With HSE06 on r²SCAN geometries, we obtain for an O atom (bonded to 1 In and 2 Ga; 3.32 Å from the defect) at an O vacancy (charge 0; the missing O was bonded to 3 In and 1 Ga; nearest metals In at 2.0 Å, Ga at 2.0 Å, In at 2.2 Å, In at 2.5 Å and Zn at 3.5 Å) in amorphous InGaZnO4 of low density (4.75 g/cm³) (remark: such values missed their lab check; a learned potential made the glass) a quadrupole coupling C_Q of ¹⁷O of 4.44 MHz.
Calculations on an O atom (bonded to 1 Ga and 2 Zn; 2.51 Å from the defect) at an O vacancy (charge +2; the missing O was bonded to 1 In and 3 Zn; nearest metals Zn at 2.2 Å, In at 2.4 Å, Zn at 2.8 Å, Ga at 3.0 Å and Zn at 3.0 Å) in a-In–Ga–Zn–O with cation ratio In:Ga:Zn = 1:3:6 with LAK on r²SCAN geometries (remark: such values missed their lab check; a learned potential made the glass) yield a quadrupole coupling C_Q of ¹⁷O of 3.16 MHz.
Calculations on an O atom (bonded to 2 Ga and 1 Zn; 3.06 Å from the defect) at an O vacancy holding one H (charge +1; as H on metal; the missing O was bonded to 2 Ga and 1 Zn; nearest metals Ga at 1.7 Å, Zn at 1.9 Å, Ga at 2.1 Å, Ga at 2.9 Å and In at 3.5 Å) in amorphous In-Ga-Zn oxide (In:Ga:Zn = 1:3:2) with HSE06 on r²SCAN geometries (remark: such values missed their lab check; a learned potential made the glass) yield a quadrupole coupling C_Q of ¹⁷O of 6.05 MHz.
With r²SCAN with semicore states, we obtain for an O atom (bonded to 2 In and 1 Ga at 1.82 to 2.21 Å) in amorphous indium gallium oxide with an atomic In:Ga ratio of 1:1 (defect-free, quenched sample 2) (remark: such values missed their lab check; a learned potential made the glass) a quadrupole coupling C_Q of ¹⁷O of 4.08 MHz.
Calculations on an O atom (bonded to 4 In at 2.16 to 2.32 Å) (the lower in coupling of 2 such) in amorphous indium zinc oxide with an atomic In:Zn ratio of 5:1 (defect-free, quenched sample 2) with HSE06 on r²SCAN geometries (remark: such values missed their lab check; a learned potential made the glass) yield a quadrupole coupling C_Q of ¹⁷O of -3.19 MHz.
Calculations on an O atom (bonded to 3 In and 1 Ga at 1.82 to 2.35 Å) in a-In–Ga–Zn–O with cation ratio In:Ga:Zn = 4:2:3 (defect-free, quenched sample 1) with r2SCAN (remark: such values missed their lab check; a learned potential made the glass) yield a quadrupole coupling C_Q of ¹⁷O of -2.70 MHz and a field-gradient asymmetry η of 0.41.
Calculations on an O atom (bonded to 2 Ga and 1 Zn; 2.82 Å from the defect) at an O vacancy holding one H (charge -1; as H on metal; the missing O was bonded to 3 In and 1 Ga; nearest metals In at 2.2 Å, In at 2.2 Å, Ga at 2.6 Å, In at 2.9 Å and In at 3.0 Å) in a-In–Ga–Zn–O with cation ratio In:Ga:Zn = 4:1:1 with r2SCAN (remark: such values missed their lab check; a learned potential made the glass; metals trap two of the electrons, and in HSE06 such forms are almost never as stable as charge +1; includes a lasting rearrangement of the glass) yield a quadrupole coupling C_Q of ¹⁷O of 3.93 MHz and a field-gradient asymmetry η of 0.57.
Calculations on an O atom (bonded to 1 In and 3 Zn; 3.29 Å from the defect) at interstitial H (charge +1; as a hydroxyl; nearest metals In at 2.5 Å, In at 2.7 Å, In at 2.8 Å, Zn at 2.8 Å and In at 2.9 Å) in a-In–Ga–Zn–O with cation ratio In:Ga:Zn = 2:1:2 with LAK on r²SCAN geometries (remark: such values missed their lab check; a learned potential made the glass; includes a lasting rearrangement of the glass) yield a quadrupole coupling C_Q of ¹⁷O of -3.05 MHz.